Calculated properties

At the PBEsol level, InAlBa2O5 (space group Fmm2) (remark: doubtful: the cell and its end members may not have kept one structure) shows an energy of mixing from Ba2In2O5 and Ba2Al2O5 in the I-42m structure of -5.582 meV/atom.